DFT results

RPBE//rev-vdW-DF2 gives NH₂* + O* -> NH* + OH* on Al/Ir-terminated IrAl (110) (remark: not checked against measurements) a reaction energy (each species adsorbed separately) of 0.27 eV.

r²SCAN+rVV10//rev-vdW-DF2 gives the reaction SiH2SiH2* → 2 SiH2* on Si-terminated C49-TiSi2(021) (axes a < c < b) (remark: not checked against measurements) a reaction energy (each species adsorbed separately) of 0.35 eV.

r²SCAN ΔSCF on r²SCAN+rVV10 geometries gives a C atom (bonded to 2 H, C and Ga; one of 3 alike) of intact adsorbed GaEt3 on Ru(0001)-(2×2) with 0.25 ML of O in hcp sites (adsorbed at an areal density of 0.99/nm²) (remark: its lab check passed, but had no case like this; at best metastable, as a reacted form is lower) a core-level C 1s binding energy (from the Fermi level, calibrated to one measured line) of 283.19 eV.

HSE06 on r²SCAN geometries gives an O atom (bonded to 2 Ga and 1 Zn; 4.00 Å from the defect) at interstitial H (charge +1; as a hydroxyl; nearest metals Zn at 2.2 Å, Ga at 2.5 Å, Ga at 2.8 Å, Zn at 2.8 Å and In at 3.0 Å) in amorphous InGaZnO_x (In/Ga/Zn molar ratio 3/1/2) (remark: such values missed their lab check; a learned potential made the glass) a quadrupole coupling C_Q of ¹⁷O of 4.82 MHz.

scalar-relativistic r²SCAN gives a single gas-phase pair of neutral Ar and Mo atoms (lowest electronic state found, interaction energy divided by the bare nuclear Coulomb repulsion) (remark: not checked against measurements) a screening function (0.6 Å apart) of 0.0441, a screening function (0.7 Å apart) of 0.0317, a screening function (0.8 Å apart) of 0.0228, a screening function (0.9 Å apart) of 0.0160, a screening function (1 Å apart) of 0.0114 and a screening function (1.1 Å apart) of 0.00833.

DFT (r2SCAN) gives a tellurium substitutional on oxygen (Te_O) in monoclinic hafnium dioxide (O site (3 × Hf, 2.04–2.14 Å), q = 0) a Bader charge of Hf (mean over 2 atoms 2.6 Å from the defect's centre) of 2.45 e, a Bader charge of O (one atom 2.7 Å from the defect's centre) of -1.31 e, a Bader charge of Hf (one atom 2.8 Å from the defect's centre) of 2.54 e, a Bader charge of O (one atom 2.8 Å from the defect's centre) of -1.31 e, a Bader charge of O (mean over 3 atoms 2.9 Å from the defect's centre) of -1.36 e and a Bader charge of Hf (one atom 2.9 Å from the defect's centre) of 2.60 e.

CCSD(T)//ωB97X-D3(BJ) gives dissociative ionization of gaseous GeHFCl₂ into GeHCl₂ + F⁺ + 2 e⁻ by electron impact (remark: not checked against measurements) a thermochemical threshold energy at 0 K of 22.70 eV.

r²SCAN on r²SCAN+rVV10 geometries predicts that one H2O molecule in amorphous organosilicate dielectric (SiCOH) containing one -CH3 group per silicon atom (simulated as Si₂₂C₂₂O₃₃H₆₆) (at the minimum-energy site of one simulation cell, centre 2.72 Å from the closest atom of the guest-free glass, closest contact H···O = 2.14 Å) (remark: not checked against measurements; the glass is a bond-switching model) has a solution energy (from the free gas, negative if bound) of -0.40 eV.

PBE0-D3(BJ) gives the gas-phase reaction W(C2Me2)(CO)5 → W(C2Me2)(CO)4 + CO (C2Me2: 2-butyne) a W-C distance to the leaving ligand in the reactant of 2.039 Å, a total Wiberg-Mayer bond order to the leaving ligand of 0.84, a relaxed force constant of the bond that breaks of 240 N/m, a Bader charge on the leaving ligand in the reactant of -0.29 e and an electronic dissociation energy to unrelaxed fragments of 208 kJ/mol.

PBE0-D3(BJ)/SMD//B3LYP-D4 gives the Ge-Ge bond oxidation by aqueous HOCl in wet etching of germanium (modeled as a GeH₂(GeH₃)-GeH₃ cluster) (concerted oxidation with 3 additional explicit waters, etchant concentration 1 mol L⁻¹) (remark: this method missed its lab check; B3LYP-D4 and ωB97M-V disagree, so the saddle may be misplaced; ωB97M-V's barriers for Ge and SiGe are far above those from measured etch rates) a Gibbs energy barrier at 25 °C (largest rise from the reactants or any minimum reached first) of 119.8 kJ/mol and a log10 of the Eyring rate per bond in s⁻¹ (25 °C, 1 mol/L of etchant) of -8.2.

ωB97M-V//ωB97X-D3(BJ) predicts that gaseous Nb(NEt2)2⁺ (rearranged, cation of: bis(diethylamido)niobium) has a ground-state spin multiplicity of 3.

r²SCAN+rVV10 gives wurtzite AlN with Sc on 50% of the cation sites ((0001) film at 0% biaxial strain, one quasi-random Al24Sc24N48 cell, uniform polarization reversal through the layered hexagonal structure) a spontaneous polarization (half the charge switched along c) of 80.2 μC/cm², a mean travel of the anions relative to the cations of 0.759 Å and an effective charge of an anion over its travel of -3.15 e.

optB88-vdW//r²SCAN+rVV10 predicts that the reaction MoF6 → MoF5* + F* at a full inhibitor layer of bis(dimethylamino)dimethylsilane (bound by SiMe2(NMe2)2 + H* → SiC4H12N* + C2H7N; 2.1 per nm²) on a-SiO₂ slab with 4.1 surface OH per nm² (in-plane cell area 1.45 nm²) (remark: not checked against measurements; one patch of a glass that a learned potential made; the slab has a lower form) has a transition-state energy (relative to the separated reactants) of 1.07 eV and an activation barrier (from the adsorbed state) of 1.89 eV.

PBEsol on HSE06 geometries predicts that a boron–phosphorus defect pair (B_Si–P_Si) in β-silicon nitride (charge +1, spin 1/2, about C1 symmetry, nucleus: Si with 4 N at 1.71 to 1.82 Å, 1.82 Å from the atom with the most spin) has a net spin on the atom (in its Voronoi cell) of 0.002 electrons.

DD-PBE0 on HSE06 geometries gives a nitrogen–vacancy defect pair (N_O–Va_Zn) in zinc(II) oxide (charge -2, spin 1/2, about Cs symmetry, nucleus: O with 3 Zn at 1.88 to 1.89 Å, 3.6 Å from the atom with the most spin, mean of 2 alike) an isotropic ¹⁷O hyperfine coupling a of -1.39 MHz, an axial ¹⁷O hyperfine coupling b (A∥ = a + 2b) of -0.82 MHz, a quadrupole coupling eQVzz/h of ¹⁷O of 4.35 MHz and a net spin on the atom (in its Voronoi cell) of 0.004 electrons.

scalar-relativistic Hartree-Fock gives a single gas-phase pair of neutral B and Te atoms (head-on approach along the lowest potential curve found, at the stated c.m. energy) (remark: not checked against measurements) a distance of closest approach (at 1 eV) of 1.582 Å, a distance of closest approach (at 3 eV) of 1.510 Å, a distance of closest approach (at 10 eV) of 1.357 Å, a distance of closest approach (at 30 eV) of 1.145 Å, a distance of closest approach (at 100 eV) of 0.859 Å and a distance of closest approach (at 300 eV) of 0.624 Å.

DFT (r2SCAN) gives wurtzite-type GaN with magnesium substituted on 33.3% and niobium on 16.7% of the cation sites (zero external stress, random alloy modelled by one Ga₂₄Mg₁₆Nb₈N₄₈ SQS, no domain walls) (remark: the same calculation in r2SCAN+rVV10 missed its lab check) a piezoelectric constant d33 of 11.9 pm/V, a piezoelectric constant d31 of -4.1 pm/V, a piezoelectric constant d15 of -2.4 pm/V and a piezoelectric constant d33,f of a clamped film (along c) of 8.05 pm/V.

DFT (r2SCAN) predicts that a Ga atom (bonded to 4 O; 2.23 Å from the defect) at an O vacancy (charge +2; the missing O was bonded to 1 In, 2 Ga and 1 Zn; nearest metals Ga at 2.2 Å, Ga at 2.2 Å, In at 2.3 Å, Zn at 2.7 Å and In at 3.3 Å) in amorphous InGaZnO4 (remark: not checked against measurements; a learned potential made the glass; without the cell's charged background, about 0.2 eV higher per unit of positive charge; with the core hole its sign may differ) has an initial-state Ga 1s binding-energy shift (relative to its element's mean in the defect-free film) of -0.01 eV and an initial-state Ga 1s binding-energy shift (relative to the same atom without the defect) of -0.09 eV.

HISS gives near-interface H interstitial in the m-HfO₂(001)/a-SiO₂ stack (4.7 Å deep in monoclinic HfO₂ as measured from interface 1, binding 1 O when charged +1 and 3 Hf when charged -1) (remark: one site in one model; shallow levels aren't counted) a stable charge with the Fermi level at the VBM of monoclinic HfO2 of 1 e and a stable charge with the Fermi level at the CBM of monoclinic HfO2 of -1 e.

B2GP-PLYP-D3(BJ)//ωB97X-D3(BJ) predicts that the gas-phase dissociative electron attachment e⁻ + GaMe3(NCMe) → GaMe3⁻ + MeCN (NCMe: acetonitrile) (remark: not checked against measurements) has a thermochemical threshold energy at 0 K of 0.66 eV.

hybrid DFT (HSE06) gives a vacancy–vacancy defect pair (Va_Al–Va_O) in theta-aluminium oxide (charge +1, spin 1, on the Al site with 4 O at a mean 1.77 Å and the O site with 3 Al at a mean 1.83 Å, about C1 symmetry, nucleus: Al with 6 O at 1.85 to 1.99 Å, 1.89 Å from the atom with the most spin, mean of 2 alike) (remark: the isotropic part lacks core polarization) an isotropic ²⁷Al hyperfine coupling a of -12.1 MHz and an axial ²⁷Al hyperfine coupling b (A∥ = a + 2b) of 0.59 MHz.

DFT (r2SCAN) gives tantalum at an interstitial site (Taᵢ) in silicon (most favourable atomic arrangement for each defect charge) a relaxation volume (charge +2, Fermi level at the valence band top) of 11.2 Å³, a relaxation volume (charge +2, Fermi level at the conduction band bottom) of 5.6 Å³, a slope of the formation energy with tensile biaxial strain in the (001) plane (charge +2, Fermi level at the valence band top) of -86 meV/% and a slope of the formation energy with tensile strain under uniaxial stress along [110] (charge +2, Fermi level at the valence band top) of -40 meV/%.

transition-state theory on rev-vdW-DF2//r²SCAN+rVV10 gives the reaction [C5H7O2]* + RuCp2 → C5H5* + [C5H7O2]Ru(C5H5)* (RuCp2 = bis(cyclopentadienyl)ruthenium) at a full inhibitor layer of acetylacetone (enol) (bound by Hacac → C5H7O2* + ½ H2; 3.4 per nm²) on bare TiN(100) surface (at a gas pressure of 10 Pa, in a 1.78 nm² simulation cell) (remark: not checked against measurements; from a constrained structure, not a true saddle; the final products' energy is unknown; with estimated vibrations) a log10 of the net rate per site in s⁻¹, ignoring competing reactions (150 °C) of -66.8, a log10 of the net rate per site in s⁻¹, ignoring competing reactions (250 °C) of -54.0 and a log10 of the net rate per site in s⁻¹, ignoring competing reactions (350 °C) of -45.2.

RPBE//r²SCAN+rVV10 gives the removal of one surface atom as MgCl2(g) on originally bare MgO(100) in which 0.7 O per nm² were replaced by 2 Cl apiece (1.41 nm² slab cell) (remark: not checked against measurements; an upper bound) a removal energy (at the easiest site found, with any ligands taken from the surface) of 4.18 eV.

PW6B95-D3(BJ)//ωB97X-D3(BJ) predicts that the reaction TiBr₄(g) + Si₂Cl₆(g) → Ti(SiCl₃)Br₃(g) + SiBrCl₃(g) (remark: not checked against measurements) has a reaction enthalpy at 298 K of 69.5 kJ/mol.

rev-vdW-DF2 predicts that CH₃O overlayer on θ-CuAl₂(001) with Al termination (slab cell with a surface area of 1.46 nm²) (remark: the surface itself rearranges; at best metastable in rev-vdW-DF2) has a work function (8.9 per nm²) of 1.83 eV.

HSE06 on r²SCAN geometries predicts that a Ga atom (bonded to 4 O; 2.72 Å from the defect) at an O vacancy holding one H (charge -1; as H on metal; the missing O was bonded to 1 In and 2 Ga; nearest metals Ga at 1.9 Å, In at 2.0 Å, Ga at 2.7 Å, Zn at 3.1 Å and Zn at 3.3 Å) in amorphous InGaZnO_x (In/Ga/Zn molar ratio 2/1/1) (remark: such values missed their lab check; a learned potential made the glass; it may ionize in a larger cell; metals trap two of the electrons, and in HSE06 such forms are almost never as stable as charge +1) has a quadrupole coupling C_Q of ⁷¹Ga of -20.5 MHz.

DFT (r2SCAN) predicts that a silver substitutional on zirconium (Ag_Zr) in B1 zirconium mononitride (remark: not checked against measurements) has an isotropic principal value of the elastic dipole (positive if it expands the crystal) of 4.1 eV.

r²SCAN+rVV10 predicts that the reaction Si-O + H2O → Si-OH + H-O of one molecule with one Si-O bond in amorphous SiOCN (hydrogen content 11 at.%, cell composition Si₄₀O₄₀N₁₈C₁₀H₁₄) (single site chosen for a low-energy transition state: bond length 1.68 Å, Si under attack with 2 O and 2 C neighbors, departing O with 2 Si neighbors and a bond angle of 133°) (remark: not checked against measurements; the glass is a bond-switching model) has an energy of the molecule beside the bond before it reacts (relative to the free gas and the empty glass) of -0.31 eV.

DD-r²SCAN gives Zn on Si's site in 4H-SiC [P63mc] (in its lowest form at each charge) (remark: not checked against measurements) a relaxation volume (charge -2, Fermi level at the valence band top) of 5.8 Å³, a relaxation volume (charge -2, Fermi level at the conduction band bottom) of 4.8 Å³, a slope of the formation energy with tensile biaxial strain in the (001) plane (charge -2, Fermi level at the valence band top) of -89 meV/% and a slope of the formation energy with tensile strain under uniaxial stress along [100] (charge -2, Fermi level at the valence band top) of -36 meV/%.

optB88-vdW//rev-vdW-DF2 predicts that the reaction TaNCl* → TaN* + Cl* on N-terminated ε-TaN(10-11) (remark: this method puts whole depositions too far uphill) has a reaction energy (each species adsorbed separately) of 0.07 eV.

scalar-relativistic CCSD(T) gives an isolated pair of neutral Cl and K atoms (lowest electronic state found, head-on collision, by centre-of-mass energy) (remark: not checked against measurements) a distance of closest approach (at 1000 eV) of 0.4534 Å and a distance of closest approach (at 3000 eV) of 0.2928 Å.